Q: What does r2SCAN ΔSCF give for carbon at an interstitial site in m-HfO₂ (charge +2, atom: Hf with 7 O at 2.02 to 2.25 Å and 1 C at 2.62 Å, 2.6 Å from the defect) (remark: such values missed their lab check, which had only other elements; the frozen core may make Hf's shifts 10 to 20% too large)?
A: The binding-energy shift of the Hf 4f photoemission peak from its position in the defect-free material is 0.80 eV, the initial-state Hf 4f binding-energy shift with respect to the pristine crystal is 0.81 eV and the final-state term of the Hf 4f CLS (referenced to the defect-free bulk) is -0.01 eV.

Task: estimate the LAK ΔSCF on r2SCAN geometries result for a Hf atom (bonded to 6 O at 2.00 to 2.31 Å and 1 F at 2.08 Å; bonded to the added F; 3.2 Å into the amorphous HfO2 from the electrode's outer plane) at interstitial F (2.5 Å into the amorphous HfO2 from the electrode's outer plane) in a stack of amorphous HfO2 between TiN(001) electrodes with 5.2 more O per nm² (remark: atoms' shifts narrowly missed their lab check; one small model of the interface; the stack has a lower, rebuilt form; includes a wider rearrangement of the stack; atoms move off their sites; the shift's zero is unsure by a few tenths of an eV; the frozen core made Hf's shifts 21% too large in test molecules).
Answer: ΔBE(Hf 4f) vs. the defect-free a-HfO₂ average at 3–5.5 Å from the metal -0.09 eV

Q: What does PBEsol ΔSCF on HSE06 geometries give for a Hf atom (bonded to 7 O at 2.05 to 2.23 Å; 6.3 Å into the monoclinic HfO2 from the interface) in a stack of m-HfO₂(001) on a-SiO₂ (remark: atoms' shifts narrowly missed their lab check; one small model of the interface; the frozen core made Hf's shifts 21% too large in test molecules)?
A: The Hf 4f core-level shift relative to the mean binding energy inside the monoclinic HfO₂ is -0.07 eV, the initial-state part of the Hf 4f shift (relative to the mean line inside the monoclinic HfO2) is -0.08 eV and the final-state (screening) part of the Hf 4f shift (relative to the mean line inside the monoclinic HfO2) is 0.01 eV.

Task: estimate the r2SCAN ΔSCF on HSE06 geometries result for a Hf atom (bonded to 1 H at 1.98 Å and 7 O at 2.06 to 2.26 Å; bonded to the added H; 4.0 Å into the orthorhombic Hf0.5Zr0.5O2 from the interface) at interstitial H (charge -1; 4.1 Å into the orthorhombic Hf0.5Zr0.5O2 from the interface) in a stack of interface model of orthorhombic Hf₀.₅Zr₀.₅O₂(100) on a-SiO₂ (remark: atoms' shifts narrowly missed their lab check; one small model of the interface; the alloy is an ordered stand-in; the frozen core made Hf's shifts 21% too large in test molecules).
Answer: core-level Hf 4f binding-energy shift (relative to the mean line inside the orthorhombic Hf0.5Zr0.5O2 without the defect) -0.44 eV

Q: What does HSE06 ΔSCF on r2SCAN geometries give for a pair made of hydrogen at an interstitial site and a native oxygen interstitial in monoclinic HfO₄Zr in Pc (polar orthorhombic phase, Hf and Zr in alternate (001) planes, charge -3, atom: Hf with 8 O at 2.07 to 2.35 Å, 2.1 Å from the defect) (remark: such values missed their lab check, which had only other elements; the frozen core may make Hf's shifts 10 to 20% too large)?
A: The binding-energy shift of the Hf 4f photoemission peak from its position in the defect-free material is -0.79 eV.